## SiC (space group F-43m, No. 216), substitutional N on the Si site at the C-core 90° Shockley partial, Burgers vector 1/6⟨112⟩, line along ⟨110⟩, glide plane (111), core structure: glide set, with the double-period reconstruction, one defect per 12.3 Å of line
HSE06 on r2SCAN geometries results
remark: the same calculation in r2SCAN missed its lab check in Si
binding energy to the dislocation (positive if they attract, charge +1): 3.16 eV
binding energy to the dislocation (positive if they attract, charge 0): 3.48 eV